Computed values

Compound; Case; Functional; Remark; Result
organosilicate glass (SiCOH) with one methyl group to three Si (modelled as Si30C10O55H30); one Cl2 molecule, at one cell's bottleneck, in a ring of 13 Si and 13 O atoms, centred 1.66 Å from the nearest atom of the undisturbed glass, closest contact Cl to H 2.61 Å; rev-vdW-DF2 on r2SCAN+rVV10 geometries; "not checked against measurements; the glass is a bond-switching model; a lower path may be missing"; "permeation activation energy EP (maximum along the most favorable pathway through the glass, measured from the free gas) 0.70 eV; diffusion barrier (highest point on the lowest-barrier path through the glass, relative to the lowest-energy site) 1.21 eV"
Si36F8O68 model of FSG (SiOF) containing 7 atom % F; one He atom, at one cell's bottleneck, in a ring of 8 Si and 8 O atoms, centred 2.41 Å from the nearest atom of the undisturbed glass, closest contact He to O 2.52 Å; r2SCAN on r2SCAN+rVV10 geometries; "not checked against measurements; the glass is a bond-switching model"; "permeation activation energy EP (maximum along the most favorable pathway through the glass, measured from the free gas) 0.12 eV; diffusion barrier (highest point on the lowest-barrier path through the glass, relative to the lowest-energy site) 0.11 eV"
amorphous sp²-BN; one Xe atom, at one cell's bottleneck, in a ring of 7 B and 7 N atoms, centred 1.55 Å from the nearest atom of the undisturbed glass, closest contact Xe to B 2.44 Å; r2SCAN on r2SCAN+rVV10 geometries; "not checked against measurements; the glass is a bond-switching model; bonds of the glass change"; "permeation activation energy EP (maximum along the most favorable pathway through the glass, measured from the free gas) 6.99 eV; diffusion barrier (highest point on the lowest-barrier path through the glass, relative to the lowest-energy site) 6.67 eV"
a-SiN:H ([H] = 20 at.%, cell composition Si44N62H26); one CO molecule, at one cell's bottleneck, in a ring of 9 Si and 9 N atoms, centred 1.26 Å from the nearest atom of the undisturbed glass, closest contact O to H 2.07 Å; r2SCAN+rVV10; "not checked against measurements; the glass is a bond-switching model; for the intact gas, which may also react with the glass"; "permeation activation energy EP (maximum along the most favorable pathway through the glass, measured from the free gas) 1.83 eV; diffusion barrier (highest point on the lowest-barrier path through the glass, relative to the lowest-energy site) 1.88 eV; ΔZPE (permeation barrier) 0.06 eV"
amorphous carbon-doped silicon oxide (SiCOH) with a methyl/Si molar ratio of two thirds (represented by Si27C18O45H54); one H2 molecule, at one cell's bottleneck, in a ring of 13 Si and 13 O atoms, centred 1.39 Å from the nearest atom of the undisturbed glass, closest contact H to H 2.20 Å; r2SCAN+rVV10; "not checked against measurements; the glass is a bond-switching model"; "permeation activation energy EP (maximum along the most favorable pathway through the glass, measured from the free gas) 0.16 eV; diffusion barrier (highest point on the lowest-barrier path through the glass, relative to the lowest-energy site) 0.30 eV; ΔZPE (permeation barrier) 0.06 eV"
densified amorphous SiO2; one Ar atom, at one cell's bottleneck, in a ring of 8 Si and 8 O atoms, centred 1.9 Å from the nearest atom of the undisturbed glass, closest contact Ar to O 2.49 Å; r2SCAN+rVV10; "not checked against measurements; the glass is a bond-switching model"; "permeation activation energy EP (maximum along the most favorable pathway through the glass, measured from the free gas) 1.56 eV; diffusion barrier (highest point on the lowest-barrier path through the glass, relative to the lowest-energy site) 1.81 eV; ΔZPE (permeation barrier) 0.03 eV"
amorphous Si36O75H6 cell representing SiO2 with one OH per six silicon atoms; one CH4 molecule, at one cell's bottleneck, in a ring of 10 Si and 10 O atoms, centred 0.72 Å from the nearest atom of the undisturbed glass, closest contact H to H 1.77 Å; r2SCAN+rVV10; "not checked against measurements; the glass is a bond-switching model"; "permeation activation energy EP (maximum along the most favorable pathway through the glass, measured from the free gas) 2.10 eV; diffusion barrier (highest point on the lowest-barrier path through the glass, relative to the lowest-energy site) 2.41 eV; ΔZPE (permeation barrier) 0.14 eV"
silicon (amorphous, hydrogenated, 10 at.% H, cell formula H12Si108); one N2 molecule, at one cell's bottleneck, in a ring of 11 Si atoms, centred 1.91 Å from the nearest atom of the undisturbed glass, closest contact N to H 2.22 Å; PBE0-D3(BJ) on r2SCAN+rVV10 geometries; "not checked against measurements; a learned potential made the glass; bonds of the glass change; for the intact gas, which may also react with the glass; the gas is partly an ion, which semilocal DFT favours"; "permeation activation energy EP (maximum along the most favorable pathway through the glass, measured from the free gas) 3.50 eV; diffusion barrier (highest point on the lowest-barrier path through the glass, relative to the lowest-energy site) 3.77 eV"
amorphous Si2N2O network; one N2 molecule, at one cell's bottleneck, in a ring of 5 Si, 4 N and 1 O atoms, centred 1.04 Å from the nearest atom of the undisturbed glass, closest contact N to O 2.19 Å; r2SCAN+rVV10; "not checked against measurements; a learned potential made the glass; for the intact gas, which may also react with the glass"; "permeation activation energy EP (maximum along the most favorable pathway through the glass, measured from the free gas) 6.49 eV; diffusion barrier (highest point on the lowest-barrier path through the glass, relative to the lowest-energy site) 6.24 eV; ΔZPE (permeation barrier) 0.08 eV"
PSG with a 1:8 P:Si atomic ratio (modeled as Si32P4O74); one CO2 molecule, at one cell's bottleneck, centred 2.02 Å from the nearest atom of the undisturbed glass, closest contact C to O 2.46 Å; PBE0-D3(BJ) on r2SCAN+rVV10 geometries; "not checked against measurements; the glass is a bond-switching model; bonds of the glass change; what the saddle joins is unconfirmed; the barrier is only a lower bound for its path"; "permeation activation energy EP (maximum along the most favorable pathway through the glass, measured from the free gas) 1.10 eV; diffusion barrier (highest point on the lowest-barrier path through the glass, relative to the lowest-energy site) 1.56 eV"
hydrogen-containing amorphous carbon (36 at.% H, cell formula C96H54); one NH3 molecule, at one cell's bottleneck, centred 1.77 Å from the nearest atom of the undisturbed glass, closest contact H to H 1.65 Å; PBE0-D3(BJ) on r2SCAN+rVV10 geometries; "not checked against measurements; the glass is a bond-switching model; for the intact gas, which may also react with the glass"; "permeation activation energy EP (maximum along the most favorable pathway through the glass, measured from the free gas) 1.09 eV; diffusion barrier (highest point on the lowest-barrier path through the glass, relative to the lowest-energy site) 1.55 eV"
a-SiOC (9 at.% C, H-free, Si42C10O64 supercell); one Kr atom, at one cell's bottleneck, in a ring of 9 Si and 9 O atoms, centred 2.46 Å from the nearest atom of the undisturbed glass, closest contact Kr to O 2.66 Å; r2SCAN+rVV10; "not checked against measurements; the glass is a bond-switching model"; "permeation activation energy EP (maximum along the most favorable pathway through the glass, measured from the free gas) 0.86 eV; diffusion barrier (highest point on the lowest-barrier path through the glass, relative to the lowest-energy site) 1.19 eV; ΔZPE (permeation barrier) 0.02 eV"
organosilicate glass (SiCOH) with CH2 as a quarter of its bridges (modelled as Si32C16O48H32); one CO2 molecule, at one cell's bottleneck, in a ring of 9 Si, 1 C and 8 O atoms, centred 2.24 Å from the nearest atom of the undisturbed glass, closest contact O to H 2.08 Å; rev-vdW-DF2 on r2SCAN+rVV10 geometries; "not checked against measurements; the glass is a bond-switching model; a lower path may be missing"; "permeation activation energy EP (maximum along the most favorable pathway through the glass, measured from the free gas) 1.05 eV; diffusion barrier (highest point on the lowest-barrier path through the glass, relative to the lowest-energy site) 1.44 eV"
organosilicate glass (SiCOH) with one methyl group to each Si (modelled as Si22C22O33H66); one H2 molecule, at one cell's bottleneck, centred 1.32 Å from the nearest atom of the undisturbed glass, closest contact H to H 2.02 Å; PBE0-D3(BJ) on r2SCAN+rVV10 geometries; "not checked against measurements; the glass is a bond-switching model"; "permeation activation energy EP (maximum along the most favorable pathway through the glass, measured from the free gas) 0.28 eV; diffusion barrier (highest point on the lowest-barrier path through the glass, relative to the lowest-energy site) 0.38 eV"
amorphous Al2O3; one Ar atom, at one cell's bottleneck, centred 2.03 Å from the nearest atom of the undisturbed glass, closest contact Ar to Al 2.37 Å; rev-vdW-DF2 on r2SCAN+rVV10 geometries; "not checked against measurements; a learned potential made the glass; bonds of the glass change; the gas only turns or shifts at the saddle"; "permeation activation energy EP (maximum along the most favorable pathway through the glass, measured from the free gas) 4.74 eV; diffusion barrier (highest point on the lowest-barrier path through the glass, relative to the lowest-energy site) 2.85 eV"
amorphous Ta2O5 network; one H2O molecule, at one cell's bottleneck, in a ring of 6 Ta and 6 O atoms, centred 2.34 Å from the nearest atom of the undisturbed glass, closest contact H to O 1.69 Å; r2SCAN on r2SCAN+rVV10 geometries; "not checked against measurements; a learned potential made the glass; for the intact gas, which may also react with the glass"; "permeation activation energy EP (maximum along the most favorable pathway through the glass, measured from the free gas) 0.13 eV; diffusion barrier (highest point on the lowest-barrier path through the glass, relative to the lowest-energy site) 1.22 eV"
amorphous Al3O3N; one H2 molecule; rev-vdW-DF2 on r2SCAN+rVV10 geometries; "not checked against measurements; a learned potential made the glass; for the intact gas, which may also react with the glass"; "activation energy for permeation, from the gas phase to the top of the easiest path through the glass (median of 5 cells) 2.20 eV; migration barrier from the lowest-energy site to the highest saddle point on the most favorable path through the glass, median across 5 simulation cells 1.83 eV"
a-SiC:H (42 at.% H, Si40C44H60); one CO2 molecule, at one cell's bottleneck, centred 1.73 Å from the nearest atom of the undisturbed glass, closest contact O to H 2.02 Å; PBE0-D3(BJ) on r2SCAN+rVV10 geometries; "not checked against measurements; the glass is a bond-switching model; for the intact gas, which may also react with the glass"; "permeation activation energy EP (maximum along the most favorable pathway through the glass, measured from the free gas) 1.04 eV; diffusion barrier (highest point on the lowest-barrier path through the glass, relative to the lowest-energy site) 1.22 eV"
amorphous Al2SiO5 network; one He atom, at one cell's bottleneck, in a ring of 3 Al, 3 Si and 6 O atoms, centred 1.84 Å from the nearest atom of the undisturbed glass, closest contact He to O 2.15 Å; rev-vdW-DF2 on r2SCAN+rVV10 geometries; "not checked against measurements; a learned potential made the glass"; "permeation activation energy EP (maximum along the most favorable pathway through the glass, measured from the free gas) 0.91 eV; diffusion barrier (highest point on the lowest-barrier path through the glass, relative to the lowest-energy site) 0.97 eV"
amorphous TiO2 network; one He atom, at one cell's bottleneck, in a ring of 4 Ti and 4 O atoms, centred 1.87 Å from the nearest atom of the undisturbed glass, closest contact He to O 2.00 Å; r2SCAN+rVV10; "not checked against measurements; a learned potential made the glass"; "permeation activation energy EP (maximum along the most favorable pathway through the glass, measured from the free gas) 1.28 eV; diffusion barrier (highest point on the lowest-barrier path through the glass, relative to the lowest-energy site) 1.13 eV; ΔZPE (permeation barrier) 0.09 eV"
amorphous SiOCN with 11% H (modelled as Si40O40N18C10H14); one Ar atom, at one cell's bottleneck, in a ring of 11 Si, 2 C, 2 N and 7 O atoms, centred 2.28 Å from the nearest atom of the undisturbed glass, closest contact Ar to H 2.42 Å; rev-vdW-DF2 on r2SCAN+rVV10 geometries; "not checked against measurements; the glass is a bond-switching model"; "permeation activation energy EP (maximum along the most favorable pathway through the glass, measured from the free gas) 0.43 eV; diffusion barrier (highest point on the lowest-barrier path through the glass, relative to the lowest-energy site) 0.67 eV"
amorphous hydrogenated silicon carbonitride (a-SiCN:H) containing 39 at.% hydrogen (Si36N22C28H54 model); one Kr atom, at one cell's bottleneck, centred 1.34 Å from the nearest atom of the undisturbed glass, closest contact Kr to H 2.40 Å; PBE0-D3(BJ) on r2SCAN+rVV10 geometries; "not checked against measurements; the glass is a bond-switching model"; "permeation activation energy EP (maximum along the most favorable pathway through the glass, measured from the free gas) 2.14 eV; diffusion barrier (highest point on the lowest-barrier path through the glass, relative to the lowest-energy site) 2.48 eV"
amorphous hydrogenated silicon carbonitride (a-SiCN:H) containing 21 at.% hydrogen (Si46N32C26H28 model); one Xe atom, at one cell's bottleneck, in a ring of 6 Si, 3 C and 3 N atoms, centred 1 Å from the nearest atom of the undisturbed glass, closest contact Xe to H 2.07 Å; r2SCAN+rVV10; "not checked against measurements; the glass is a bond-switching model"; "permeation activation energy EP (maximum along the most favorable pathway through the glass, measured from the free gas) 7.48 eV; diffusion barrier (highest point on the lowest-barrier path through the glass, relative to the lowest-energy site) 7.18 eV; ΔZPE (permeation barrier) 0.02 eV"